First-principles data

| Formula | Functional | Ru-O distance in the transition state (breaking bond) [Å] | Magnitude of the transition state's imaginary frequency (rigid slab) [cm-1] | Net Bader charge on the adsorbate in the transition state [e] | Zero-point correction to the forward barrier [eV] |
|---|---|---|---|---|---|
| decomposition of surface-bound RuO(C6H6) to surface-bound Ru(C6H6) and oxygen adatom on Ru(0001) | rev-vdW-DF2 | 2.49 | 98 | -0.49 | 0.07 |